Computed values

the SiH₃SiH₂SiH₂* fragmentation step giving SiH₃SiH₂* + SiH₂* on a Ti₅Si₃(0001) slab with an Si/Ti mixed termination was studied in r²SCAN+rVV10//rev-vdW-DF2 (remark: the same calculation in rev-vdW-DF2 missed its lab check; run without spin, with rev-vdW-DF2's change with spin added; the program warned about an electronic state; an adsorbate has partly split; only an estimate, as no saddle converged), where its activation barrier relative to the adsorbed reactant equals 0.79 eV.
Within r²SCAN+rVV10//rev-vdW-DF2, the reaction AlH(Cp)* → Al(Cp)* + H* on Al-terminated D023-ZrAl3(110) (remark: the same calculation in rev-vdW-DF2 missed its lab check) is found to have an activation barrier relative to the adsorbed reactant of 0.16 eV.
Within rev-vdW-DF2, the reaction AlH(acac)* → AlH* + acac* on Al-terminated Ni2Al3(10-11) (acac: acetylacetonate) (remark: this method missed its lab check) is found to have an activation barrier relative to the adsorbed reactant of 1.01 eV.
Within r²SCAN+rVV10//rev-vdW-DF2, the surface reaction N₂O_ads → N₂_ads + O_ads on Ru(0001) with 9.8 × 10¹⁴ cm⁻² of preadsorbed O (supercell area of 1.02 nm²) (remark: the same calculation in rev-vdW-DF2 missed its lab check on clean surfaces' barriers; the barrier may be too high, as the path starts above the reactants' lowest state) is found to have an activation barrier relative to the adsorbed reactant of 0.50 eV, a transition-state energy relative to the separately adsorbed products of 2.90 eV, an Ea,app (from the gas-phase reactant) of -0.39 eV and a difference in gas-referenced transition-state energy between the covered and clean surfaces (covered − clean) of 1.05 eV.
Within rev-vdW-DF2, Ta(CH₃O)(NH₂)* dissociation into Ta(NH₂)* + CH₃O* on the nitrogen-terminated (10-11) surface of ε-TaN (remark: this method missed its lab check) is found to have an activation barrier relative to the adsorbed reactant of 0.99 eV.
the loss of one H atom from adsorbed CH₃C(CH₂)OH to the Pt(111) surface, leaving CH₃C(CH)OH* and H* was studied in RPBE//rev-vdW-DF2, where its activation barrier relative to the adsorbed reactant equals 0.82 eV and its Ea,app (from the gas-phase reactant) equals 0.44 eV.
the reaction AlH3(N(CH3)3)* → AlH3* + N(CH3)3* on Al-terminated γ-TiAl(110) precovered with 8.8 Cl per nm² (1.37 nm² cell) was studied in rev-vdW-DF2 (remark: this method missed its lab check on clean surfaces' barriers; the surface itself rearranges; the layer rearranges into a lower form than its reference; an adsorbed state may be short-lived; it may split as it lands; the layer has a lower arrangement that the search missed; counts from the reactant's rearranged layer; the search may have missed a lower arrangement of the layer; may include a further rebuilding of the surface; the layer is metastable; only an estimate, as no saddle converged), where its activation barrier relative to the adsorbed reactant equals 1.14 eV.
the reaction AlH2(hfac)* → AlH2* + hfac* on Al/Cu-terminated η2-CuAl(001) (axes b < c < a) (hfac: hexafluoroacetylacetonate) was studied in optB88-vdW//rev-vdW-DF2 (remark: the same calculation in rev-vdW-DF2 missed its lab check; only an estimate, as no saddle converged), where its activation barrier relative to the adsorbed reactant equals 1.24 eV and its Ea,app (from the gas-phase reactant) equals -2.36 eV.
the reaction Ni(CH2CHCH2)(Cp)* → Ni(CH2CHCH2)* + (Cp)* on Ni/Si-terminated NiSi(111) precovered with 2.6 H per nm² (supercell area of 1.16 nm²) was studied in optB88-vdW//rev-vdW-DF2 (remark: the same calculation in rev-vdW-DF2 missed its lab check on clean surfaces' barriers; the layer rearranges into a higher form than its reference, and a lower one may exist; the barrier may be too high, as the path starts above the reactants' lowest state; DFT didn't follow the whole path), where its activation barrier relative to the adsorbed reactant equals 0.59 eV.
Within RPBE//rev-vdW-DF2, cyclo[C(CH₂CH₃)(SiI)CHCHCHCH]* → cyclo[C(CH₂CH₃)(Si)CHCHCHCH]* + I* on Co/Si-terminated CoSi₂(110) is found to have an activation barrier relative to the adsorbed reactant of 0.40 eV.
dissociation of adsorbed Rh(hfac)(CO)₂ into adsorbed Rh(CF₃C(O)CC(CF₃)O)(CO)₂ and adsorbed H on Rh(111) carrying 10.2 preadsorbed Si atoms per nm² (1.57 nm² cell, hfac: hexafluoroacetylacetonate) was studied in r²SCAN+rVV10//rev-vdW-DF2 (remark: the same calculation in rev-vdW-DF2 missed its lab check on clean surfaces' barriers; the surface itself rearranges; the barrier may be too high, as the path starts above the reactants' lowest state; the slab's lower magnetic state isn't used), where its activation barrier relative to the adsorbed reactant equals 0.75 eV.
the reaction (CH3)2NNH2* → CH3N(CH2)NH2* + H* on Mo(110) precovered with 4.5 N(CH3)2 per nm² (1.12 nm² cell) was studied in rev-vdW-DF2 (remark: this method missed its lab check on clean surfaces' barriers; the layer rearranges into a higher form than its reference, and a lower one may exist; the barrier may be too high, as the path starts above the reactants' lowest state), where its activation barrier relative to the adsorbed reactant equals 0.86 eV.